r2SCAN+rVV10 predicts that C5H6N2O2 [Ibam, orthorhombic] has an effective mass of electrons of 6.30 mₑ.